hydroxyl-covered wurtzite ZnO(0001) (bridging OH coverage 5.6 nm⁻²), MoO2Cl2 adsorbed on a full inhibitor layer of butanethiol (bound by BuSH + OH* → C4H9S* + H2O; 5.5 per nm²), less one molecule per cell,, slab cell with a surface area of 1.44 nm²
functional: r²SCAN+rVV10
remark: not checked against measurements; it binds more strongly between the inhibitors; the polar slab has an unscreened field
molecular adsorption energy (negative if bound): -0.41 eV

model SiOCH: methylated a-SiO₂, 2.8 Si-CH₃ nm⁻², 1.4 OH nm⁻², bis(hexafluoroacetylacetonato)copper adsorbed on a full inhibitor layer of (dimethylamino)trimethylsilane (bound by SiMe3(NMe2) + H* → SiC3H9* + C2H7N; 0.7 per nm²), slab cell with a surface area of 1.45 nm²
functional: optB88-vdW//r²SCAN+rVV10
remark: not checked against measurements; crowded by its periodic images; one patch of a glass that a learned potential made; the slab may have a lower form
molecular adsorption energy (negative if bound): -1.35 eV

bare Ru(0001) surface, H2 adsorbed on a full inhibitor layer of pivalic acid (bound by tBuCOOH → C5H9O2* + ½ H2; 3.8 per nm²), slab cell with a surface area of 1.57 nm²
functional: optB88-vdW//r²SCAN+rVV10
remark: r2SCAN+rVV10 missed its lab check on layers' densities and losses; a bond of the adsorbed molecule is much longer than in the gas
molecular adsorption energy (negative if bound): -0.41 eV

bare W(110) surface, AlCl3 adsorbed on a full inhibitor layer of butanethiol (bound by BuSH → C4H9S* + ½ H2; 6.1 per nm²), less one molecule per cell,, slab cell with a surface area of 1.48 nm²
functional: rev-vdW-DF2//r²SCAN+rVV10
remark: not checked against measurements; it binds more strongly between the inhibitors; the reference layer relaxed to a lower form
molecular adsorption energy (negative if bound): -0.41 eV

clean (110) surface of NiAl, (cyclopentadienyl)tris(dimethylamido)hafnium adsorbed, slab cell with a surface area of 0.92 nm²
functional: r²SCAN+rVV10
remark: not checked against measurements; crowded by its periodic images
molecular adsorption energy (negative if bound): -1.46 eV

clean (100) surface of TiN, bis(ethylcyclopentadienyl)ruthenium adsorbed on a full inhibitor layer of diethyl disulfide (bound by Et2S2 → 2 C2H5S*; 2.8 per nm²), less one molecule per cell,, slab cell with a surface area of 1.78 nm²
functional: r²SCAN+rVV10
remark: not checked against measurements
molecular adsorption energy (negative if bound): -0.79 eV

bare Cu(111) surface, triethylaluminium adsorbed on a full inhibitor layer of aniline (bound by aniline → C6H6N* + ½ H2; 5.4 per nm²), less one molecule per cell,, slab cell with a surface area of 1.48 nm²
functional: optB88-vdW//r²SCAN+rVV10
remark: not checked against measurements
molecular adsorption energy (negative if bound): -0.89 eV

OH-terminated a-MoO₃ (4.1 OH/nm²) as a model for molybdenum native oxide, bis(ethylcyclopentadienyl)ruthenium adsorbed on a full inhibitor layer of (dimethylamino)trimethylsilane (bound by SiMe3(NMe2) + H* → SiC3H9* + C2H7N; 2.7 per nm²), less one molecule per cell,, slab cell with a surface area of 1.46 nm²
functional: rev-vdW-DF2//r²SCAN+rVV10
remark: not checked against measurements; one patch of a glass that a learned potential made
molecular adsorption energy (negative if bound): -1.07 eV

amorphous WO₃ with 4.1 OH/nm² (model of the native oxide on W), H2 adsorbed on a full inhibitor layer of acetic acid (bound by AcOH + OH* → C2H3O2* + H2O; 3.4 per nm²), slab cell with a surface area of 1.46 nm²
functional: rev-vdW-DF2//r²SCAN+rVV10
remark: r2SCAN+rVV10 missed its lab check on layers' densities and losses; one patch of a glass that a learned potential made; the reference surface relaxed to a lower form
molecular adsorption energy (negative if bound): -0.11 eV

a-Al₂O₃ (7.2 OH/nm²), H2 adsorbed on a full inhibitor layer of butyltrihydroxysilane (bound by Si(nBu)(OH)3 + OH* → SiC4H11O3* + H2O; 3.6 per nm²), slab cell with a surface area of 1.11 nm²
functional: rev-vdW-DF2//r²SCAN+rVV10
remark: r2SCAN+rVV10 missed its lab check on layers' densities and losses; one patch of a glass that a learned potential made; the slab has a lower form
molecular adsorption energy (negative if bound): -0.01 eV

a-HfO₂ (6.7 OH/nm²), bis(ethylbenzene)molybdenum adsorbed, slab cell with a surface area of 1.19 nm²
functional: rev-vdW-DF2//r²SCAN+rVV10
remark: not checked against measurements; crowded by its periodic images; one patch of a glass that a learned potential made
molecular adsorption energy (negative if bound): -1.15 eV

bare cubic TaN(100), distorted, Mo(C6H6)2 adsorbed, 1.54 nm² cell
functional: r²SCAN+rVV10
remark: not checked against measurements; a lower, reacted state exists; a structure isn't fully relaxed; the ideal slab's distortion is peculiar to this cell
molecular adsorption energy (negative if bound): -1.14 eV